DFT results

BaLa2Co5NiSi6 (I-4m2) by DFT (r2SCAN) → formation energy per atom -0.59 eV/atom
La2Pd (C2/m) by DFT (r2SCAN) → density 7.00 g/cc, decomposition energy (negative if stable) 26 meV per atom, cohesion energy 4.55 eV/atom, total density of states (TDOS) at E$_F$ 0.83 per eV per atom
B20 MnSi (P2$_1$3, no. 198), point defect $\mathrm{H_{i}}$ by DFT (r2SCAN) → H binding energy (one added atom) -0.51 eV, excess volume of the cell with one added H atom over the pristine cell 1.8 Å3, difference in total cell magnetic moment (with minus without one interstitial H atom) -0.77 Bohr magnetons, loss of net moment upon insertion of a single hydrogen atom 0.77 Bohr magnetons
Ca$_{16}$La$_7$Sb$_8$AsO$_{48}$ (P1, no. 1) by r2SCANh (remark: without LO-TO splitting) → ω$_{max}$(Γ) 738 cm^-1
Zr$_5$Ge$_2$Bi$_2$ (Cmce, no. 64) by DFT (r2SCAN) → net spin moment 0.00 μB/atom
Bi$_2$SeS$_2$ (Pnma, no. 62) by r2SCAN+D4 → bulk modulus K 33 GPa
GeSiO$_4$ (C222$_1$, no. 20) by r2SCANh → computed bandgap energy 6.24 eV
BiRh$_2$Te$_3$ (P2$_1$/m, no. 11) by DFT (r2SCAN) → shear modulus 33 GPa, Young's modulus 86 GPa